Computed values

An O atom (bonded to 4 Ga at 1.97 to 2.14 Å; 0.2 Å from the defect's centre; 1.6 Å into the GaN from the interface at the Ga face (0001) of GaN) at an N vacancy (charge +3; 1.5 Å into the GaN from the interface at the Ga face (0001) of GaN) in a stack of Al$_2$O$_3$/GaN(0001) interface was studied in HSE06 ΔSCF (remark: atoms' shifts narrowly missed their lab check; one small model of the interface; the glass has partly ordered; includes a wider rearrangement of the stack; atoms move off their sites; includes this model's interface dipole), where its O 1s CLS vs. mean BE inside defect-free a-Al$_2$O$_3$ equals 1.07 eV.

Within DFT-r2SCAN, interstitial H near the interface of amorphous HfO2 on amorphous SiO2 (3.4 Å into the amorphous SiO2 from interface 1, bonded to 1 O at charge +1, bonded to 1 Si at charge -1) (remark: one site in one model; the same calculation in HSE06 missed its lab check) is found to have a defect effective U parameter centered on charge state 0 of -2.91 eV.

an isolated pair of neutral Lu atoms (lowest electronic state found, the interaction energy over the bare nuclei's repulsion) was studied in scalar-relativistic r2SCAN (remark: not checked against measurements), where its screening function at an interatomic distance of 0.4 Å equals 0.0529, its screening function at an interatomic distance of 0.45 Å equals 0.0411, its screening function at an interatomic distance of 0.5 Å equals 0.0324, its screening function at an interatomic distance of 0.6 Å equals 0.0200, its screening function at an interatomic distance of 0.7 Å equals 0.0125 and its screening function at an interatomic distance of 0.8 Å equals 0.00806.

Within r2SCAN+rVV10, polar orthorhombic (Pca21) HfO$_2$ with Sc on 6.25% of the cation sites and compensating vacancies on 1.56% of the O sites ((001) film, +2% biaxial strain, Hf$_{30}$Sc$_2$O$_{63}$ SQS cell, homogeneous polarization switching with polar and spacer layers interchanged) is found to have a transition-state cell volume normalised by the number of cation sites of 34.28 Å^3 and a calculated bandgap energy (at the transition state) of 4.1 eV.

Within r2SCAN molecular dynamics, the recoil ejection of HfF from the surface of amorphous HfO2 with 6.7 OH per nm², then modified (OH replaced by F: 0.8 per nm²) (kick along the outward normal to the group HfF as a whole, which has 6 Hf-O bonds to the surface and whose Hf lies 1.67 Å below the highest atom, 1.19 nm² cell at 0 K, one trajectory after a recoil of 15.4 eV, the departing fragment being the kicked atoms with any ligands that hung on them, less any that have broken away) (remark: may be off, as the trajectory didn't conserve energy well; a learned potential made the glass) is found to have a maximum restoring force on the departing fragment of 6.94 eV/Å and a Δz at F$_{max}$ for the departing fragment of 2.64 Å.

Within RPBE ΔSCF on r2SCAN+rVV10 geometries, an N atom (in C7H13N2Ti; bonded to 2 H and Ti; accepting an H bond from N, donating an H bond to N) of the adsorbed product of the step N-Ti(C5H5)(NMe2)2* + NH3 → N-Ti(C5H5)(NH2)(NMe2)* + HNMe2 (earlier: TiCp(NMe2)3 binds at N-H and loses NMe2 as HNMe2) on TiN(111) with a complete NH monolayer at the would-be N positions (coverage = 1.08/nm2) (remark: not checked against measurements; an idealized termination; the product may have lower forms; the hole is probably overscreened in this small cell) is found to have a N 1s BE shift from N with 3 bonded H neighbors in NH$_3$ vapor (WF of the adsorbate-free surface added) of -5.03 eV.

gaseous IrMeF (name: fluoro(methyl)iridium) was studied in binary-encounter-Bethe (BEB) theory on G0W0 levels//ωB97X-D3(BJ) (remark: not checked against measurements; a ground state's spin is unsure), where its σ$_{ion}$ (total, electron impact, 70 eV) equals 11.1 Å², its σ$_{ion}$ (total, electron impact, 100 eV) equals 11.0 Å², its σ$_{ion}$ (total, electron impact, 200 eV) equals 9.04 Å², its σ$_{ion}$ (total, electron impact, 500 eV) equals 5.50 Å² and its σ$_{ion}$ (total, electron impact, 1000 eV) equals 3.38 Å².

Within harmonic transition-state theory on rev-vdW-DF2, the reaction Ti(N(CH3)2)4* → Ti(CH3NCH2)(N(CH3)2)3* + H* on Si-terminated C54-TiSi2(111) precovered with 5.5 I per nm² (periodic surface cell of 1.82 square nanometres) (remark: this method missed its lab check on clean surfaces' barriers; the barrier may be too high, as the path starts above the reactants' lowest state; any barrier to entering the layer is left out; may be too fast, as any rise to the separated fragments isn't counted) is found to have a log10 of the probability of reaction per impinging gas molecule at 300 °C, provided the layer does not block it of -6.4.

Within DFT-PBEsol, the band of the rock of SH2 bonded to Zn (the lower in wavenumber of 2 such; 2 modes per cell) at the reacting site after the step S-H* + MoO2Cl2 → S-MoO2Cl* + HCl on one-third dissociated H$_2$S monolayer on zinc-blende ZnS(110) (one molecule per surface Zn, fragments SH and H) (slab model with a cell area of 1.2 nm²) (remark: not checked against measurements; the product may have lower forms) is found to have a surface-normal component of the infrared intensity per cell of 0.2 km/mol.

the reaction Si2H6* → 2 SiH3* on Si-terminated PtSi(011) (axes b < a < c) precovered with 3.8 CH2CHCH2 per nm² (1.58 nm² cell) was studied in harmonic transition-state theory on rev-vdW-DF2 (remark: this method missed its lab check on clean surfaces' barriers; the barrier may be too high, as the path starts above the reactants' lowest state), where its log₁₀ of the forward rate constant k$_f$ (s⁻¹) at 200 °C equals -2.1, its log₁₀ of the forward rate constant k$_f$ (s⁻¹) at 300 °C equals 0.2, its log₁₀ of the forward rate constant k$_f$ (s⁻¹) at 400 °C equals 1.8, its log10 of the backward rate constant in site⁻¹ s⁻¹ at 300 °C and unit coverages equals -4.8 and its log10 of the probability of reaction per impinging gas molecule at 300 °C, provided the layer does not block it equals -11.9.

the reaction Al(CH3)3* → Al(CH3)2* + CH3* on Al-terminated RuAl(100) precovered with 2.5 (EtCp) per nm² (1.61 nm² cell) was studied in rev-vdW-DF2 (remark: this method missed its lab check on clean surfaces' barriers; the layer rearranges into a higher form than its reference, and a lower one may exist; an adsorbed state may be short-lived; the barrier may be far too high, as the path may not begin at the reactant's lowest pose; the saddle has no imaginary mode on a rigid slab; the search may have missed a lower arrangement of the layer), where its E$_a$,rev (from separately adsorbed products) equals 0.32 eV.

BAs (boron arsenide) in F$\bar{4}$3m, cubic ((001)[100] shear loading, all other σ$_{ij}$ = 0) was studied in DFT-r2SCAN, where its stiffness of the softest long-wavelength acoustic mode at a shear strain of 35% equals 0.2 GPa.

A Zn atom (bonded to 4 O; 2.96 Å from the defect) at an O vacancy with one H 3.9 Å away (charge -1; as H on metal; the missing O was bonded to 1 Ga and 3 Zn; the metals nearest to the vacant site are Zn at 1.5 Å, Zn at 1.6 Å, Zn at 1.8 Å, Zn at 2.0 Å and Zn at 3.3 Å) in amorphous Ga-Zn mixed oxide with a molar Ga-to-Zn ratio of 1:2 was studied in DFT-r2SCAN (remark: such values missed their lab check; a learned potential made the glass; metals trap two of the electrons, and in HSE06 such forms are almost never as stable as charge +1), where its zinc-67 quadrupolar coupling C_Q equals 20.6 MHz and its η$_Q$ equals 0.84.

The etch step (*Ge)GeH2F + HCl(g) → *GeH + GeH2ClF(g) (HCl breaking the last Ge-Ge back bond) on Ge(111), with one H on each top Ge atom (1.25 nm² cell) was studied in HSE06-D3(BJ)//r2SCAN+rVV10 with a ωB97M-V cluster correction (remark: r2SCAN+rVV10 missed its lab check on barriers), where its E$_a$ (from the adsorbed state) equals 1.68 eV, its transition state energy E$_{TS}$ referenced to the free reactants equals 1.37 eV and its ΔE‡_rev (adsorbed products → TS) equals 1.71 eV.

Within PW6B95-D3(BJ)//ωB97X-D3(BJ), the gas-phase proton-transfer reaction CrO$_2$Cl$_2$ + CH$_3$OH → CrO$_2$(CH$_3$O)Cl + HCl (remark: the same calculation in ωB97M-V missed its lab check on activation energies) is found to have an enthalpy of activation at 298 K (singlet pathway, from separated reactants) of 61.0 kJ mol⁻¹.

the reaction SiH2I2* → SiH2I* + I* on Ru/Si-terminated CsCl-type RuSi(110) precovered with 7.2 Cl per nm² (0.97 nm² cell) was studied in RPBE//rev-vdW-DF2 (remark: not checked against measurements; the layer rearranges into a higher form than its reference, and a lower one may exist; an adsorbed state may be short-lived; the surface itself rearranges), where its reaction energy with each species adsorbed separately equals 0.04 eV.

An O atom (bonded to 3 Ga; 3.03 Å from the defect) at an O vacancy holding one H (charge +1; as H on metal; the missing O was bonded to 1 Ga and 3 Zn; nearest metals Ga at 1.8 Å, Zn at 2.1 Å, Zn at 2.6 Å, Zn at 2.8 Å and Ga at 3.2 Å) in amorphous Ga-Zn oxide (Ga:Zn = 1:5) was studied in DFT-r2SCAN (remark: such values missed their lab check; a learned potential made the glass), where its ¹⁷O quadrupole coupling constant (C_Q) equals 4.51 MHz and its η$_Q$ equals 0.39.

The reaction O-AlMe(OiPr)* + H2O → O-Al(OH)(OiPr)* + CH4 (co-reactant's ligand exchange; following O-H* + AlMe2(OiPr) → O-AlMe(OiPr)* + CH4; the grafted Al is bonded to two O and one OH of the surface) on hydroxylated m-ZrO$_2$(001) slab carrying 7.5 bridging OH groups per square nanometre (computational cell spanning 1.07 nm^2) was studied in transition-state theory on r2SCAN+rVV10 (remark: this method missed its lab check on barriers), where its log10(r/s⁻¹) per free site from the gas at 1 Torr and 200 °C equals 3.4, its log10(r/s⁻¹) per free site from the gas at 1 Torr and 300 °C equals 3.0, its log10(r/s⁻¹) per free site from the gas at 1 Torr and 400 °C equals 2.8, its common logarithm of the rate coefficient in s⁻¹ for reaction from the adsorbed state at T = 100 °C equals 2.1, its common logarithm of the rate coefficient in s⁻¹ for reaction from the adsorbed state at T = 200 °C equals 4.2 and its common logarithm of the rate coefficient in s⁻¹ for reaction from the adsorbed state at T = 300 °C equals 5.6.

Within HSE06 on r2SCAN+rVV10 geometries, polar orthorhombic (Pca21) Hf$_{0.5}$Zr$_{0.5}$O$_2$ with Ba on 3.12% of the cation sites and compensating vacancies on 1.56% of the O sites (+2% biaxial strain relative to the polar phase's (111) plane, lowest-energy orientation for this phase, one Zr$_{16}$Hf$_{15}$BaO$_{63}$ SQS cell) (remark: not checked against measurements) is found to have a calculated bandgap energy (counting any defect levels) of 5.4 eV.

Within rev-vdW-DF2, EtOH adsorbed on bare TiC(100) (coverage 0.82 × 10¹⁴ cm⁻², molecular state) is found to have a minimum O-Ti distance between adsorbate O and surface Ti of 2.26 Å.

Within DFT-PBEsol, the band of the Mo-Cl stretch of Cl bonded to Mo (one mode per cell) at the reacting site after the step O-MoCl4* + H2O → O-MoCl3(OH)* + HCl (earlier: MoCl5 binds at O-H and loses Cl as HCl) on SiO$_2$(101) (α-cristobalite, 4.9 single silanols/nm²) (slab model with a cell area of 1.6 nm²) (remark: not checked against measurements; the product may have lower forms; less sure, as it couples to atoms that were held) is found to have a surface-normal component of the infrared intensity per cell of 28 km/mol.

A Ga atom (bonded to 5 O; 3.91 Å from the defect) at an O vacancy (charge +2; the missing O was bonded to 3 Ga; nearest metals Ga at 1.9 Å, Ga at 2.6 Å, Ga at 2.8 Å, Ga at 3.0 Å and Ga at 3.0 Å) in amorphous Ga-Zn mixed oxide with a molar Ga-to-Zn ratio of 5:1 was studied in DFT-r2SCAN (remark: not checked against measurements; a learned potential made the glass; includes a lasting rearrangement of the glass; without the cell's charged background, about 0.2 eV higher per unit of positive charge; with the core hole its sign may differ), where its initial-state gallium 1s core-electron binding energy minus its mean value in the film without defects equals -0.23 eV and its defect-induced initial-state shift in the Ga 1s binding energy of the same atom equals -0.06 eV.

The reaction Ti-O + H2 → Ti-H + H-O of one molecule with one Ti-O bond in amorphous SrTiO3 (at one 1.79 Å bond picked for a low transition state, with the attacked Ti bonded to 5 O, and the leaving O to 1 Ti and 3 Sr at angles of 108°, 119° and 131° to the bond) was studied in PBE0-D3(BJ) on r2SCAN+rVV10 geometries (remark: a learned potential made the glass), where its calculated zone-centre energy gap of the cell prior to the molecule's arrival equals 5.50 eV and its calculated Γ–Γ gap of the periodic cell at the reactant-complex geometry equals 5.36 eV.

Within DFT-r2SCAN, vacancy-mediated migration of Pd in ZrSi$_2$ (zirconium disilicide) in Cmcm, orthorhombic (on Si's site, paired with a Si vacancy, axes c < a < b) is found to have a net atomic charge of Pd from Bader analysis, lowest-energy state of -0.81 e, a magnetic moment of Pd in the lowest-energy state of 0 μ_B, a ground-state relaxation volume of -3.1 Å^3, a shortest Pd-Si distance in the lowest-energy state of 2.55 Å and a shortest Pd-Zr distance in the lowest-energy state of 2.88 Å.

the gas-phase dissociation Cu(nacnac)(SMe2) → Cu(SMe2) + nacnac (nacnac: N,N'-dimethyl-2,4-pentanediiminato) was studied in r2SCAN-D4//ωB97X-D3(BJ) (remark: not checked against measurements), where its D_0 equals 4.06 eV.

An O atom (in C5H2F6O2; bonded to H and C; donating an H bond to O) of reacted hexafluoroacetylacetone (enol) (inserted into a surface Si-Si bond) on fluorine-passivated Si(100)-2×1 surface with a single F on every dimer atom (coverage = 0.85/nm2) was studied in PBEsol ΔSCF on r2SCAN+rVV10 geometries (remark: its lab check passed, but had no case like this; other products may be lower), where its BE(O 1s) relative to E$_{vac}$ of the surface prior to adsorption (single-line experimental calibration) equals 539.22 eV.

Within LAK on r2SCAN geometries, W-doped anatase TiO$_2$ (I41/amd) with 3.12% of the Ti sites substituted (9.1×10²⁰ cm⁻³) (periodic charge-neutral doping, pristine r2SCAN lattice constants, SOC not included) (remark: not checked against measurements) is found to have a W-projected weight of the conduction-band edge of 6.8 % and an energy of the minority-spin conduction band edge relative to the majority-spin edge of 0.084 eV.

Within DFT-r2SCAN, an O atom (bonded to 2 In and 2 Ga at 1.89 to 2.34 Å) in amorphous In-Ga mixed oxide with a molar In-to-Ga ratio of 1:2 (sample 8, generated by quenching, no defect introduced) (remark: such values missed their lab check; a learned potential made the glass) is found to have a ¹⁷O quadrupole coupling constant (C_Q) of -2.99 MHz and a η$_Q$ of 0.88.

Within DFT-HSE06, F on O's site next to Si on Hf's site in HfZrO4 in Pc (polar orthorhombic phase, Hf and Zr in alternate (001) planes, charge 0, spin 1/2, on the O site with 2 Hf and 1 Zr at a mean 2.11 Å, about C1 symmetry, nucleus: Hf with 7 O at 2.03 to 2.26 Å, 3.39 Å from the atom with the most spin) (remark: this charge is never the stable one) is found to have a Voronoi atomic spin population ρ of 0.009 electrons, a spin-up minus spin-down p occupation in the atom's PAW sphere of 0.001 electrons and a d-orbital spin population in the atom's PAW sphere of 0.008 electrons.

The band of the Al-O stretch of O bonded to two Al and Hf (mixed with the Hf-O stretch of O bonded to two Al and Hf; one mode per cell) at the reacting site before the step O-H* + O-Hf(OH)3* → (O)2Hf(OH)2* + H2O (earlier: HfCl4 binds at O-H and loses Cl as HCl, then H2O replaces the grafted group's Cl with OH, releasing HCl (three times)) on (0001)-oriented α-Al$_2$O$_3$ with a hydroxylated surface (15.3 bridging OH sites/nm²) (slab model with a cell area of 1.4 nm²) was studied in rev-vdW-DF2, where its mean length of the bonds involved in the stretch equals 1.811 Å.

Within G0W0@ωB97X-D3(BJ)//ωB97X-D3(BJ), gaseous W(CO)5(PMe3) (name: pentacarbonyl(trimethylphosphine)tungsten) (remark: not checked against measurements) is found to have a binding energy of occupied level 1 counted down from the HOMO, degenerate levels counted once of 7.4 eV, a binding energy of occupied level 2 counted down from the HOMO, degenerate levels counted once of 7.7 eV, a binding energy of occupied level 3 counted down from the HOMO, degenerate levels counted once of 10.3 eV, a binding energy of occupied level 4 counted down from the HOMO, degenerate levels counted once of 12.5 eV, a binding energy of occupied level 5 counted down from the HOMO, degenerate levels counted once of 13.4 eV and a binding energy of occupied level 6 counted down from the HOMO, degenerate levels counted once of 14.2 eV.

Within RPBE//rev-vdW-DF2, CH$_2$OH adsorbed on (111)-oriented rhodium after prior adsorption of 1.9 C₅H₅ groups per nm² (periodic surface cell of 1.57 square nanometres) (remark: the same calculation in rev-vdW-DF2 missed its lab check on clean surfaces) is found to have a ΔE$_f$ (vs. CH$_4$(g), H$_2$O(g), H$_2$(g)) of 1.91 eV.